GGA-PBEsol predicts that Ta$_{3}$Cd$_{2}$ (I4/mmm, tetragonal) has a DOS near E$_{F}$ (about ±0.2 eV) of 0.481 states/eV per atom. GGA-PBEsol predicts that Rb$_{2}$TlGaCl$_{6}$ (P4/mmm, tetragonal) has a DOS near E$_{F}$ (about ±0.2 eV) of 0.182 states/eV per atom. AM05 predicts that LaPtGe$_{2}$Si (I4mm, tetragonal) has a DOS near E$_{F}$ (about ±0.2 eV) of 0.270 states/eV per atom. GAM gives LaAu2Zn2 (I4/mmm) a DOS near E$_{F}$ (about ±0.2 eV) of 0.713 states/eV per atom.